First-principles data

Within r2SCAN, monoclinic Pd₅B [No. 8] is found to have a permittivity at 633 nm (ε1) of -10 and a permittivity at 633 nm (ε2) of 19. tetragonal Fe₆Ga₂C [No. 123] was studied in r2SCAN, where its absorption of a small sphere in water (400 to 700 nm) equals 14 μm²/μm³ and its absorption of a small sphere in water (700 to 1350 nm) equals 4.8 μm²/μm³. Within r2SCAN, monoclinic MnCrNbTe₄ [No. 8] is found to have an electrons per atom (filled shells, Te 5s) of 1.8, a band centre from the Fermi level (filled shells, Te 5s) of -11.68 eV, an electrons per atom (filled shells, Te 5p) of 4.5 and a band centre from the Fermi level (filled shells, Te 5p) of -3.33 eV. orthorhombic La₂Cu₃Sn [No. 69] was studied in r2SCAN, where its formation energy equals -0.36 eV/atom. orthorhombic HfTa₄Nb₂ [No. 40] was studied in r2SCAN, where its volume equals 18.9 Å³/atom. orthorhombic SrPbHf₂O₆ [No. 44] was studied in r²SCAN + SOC, where its valence spin splitting equals 1 meV, its conduction spin splitting equals 31 meV and its conduction spin splitting coefficient α equals 0.48 eV Å. Within r2SCAN, rhombohedral La₃YZr₄O₁₄ [No. 166] is found to have a calculated band gap of 4.26 eV. Within r²SCAN+U, MnTi3V2(PO4)6 [R3] is found to have a magnetisation of 0.026 T.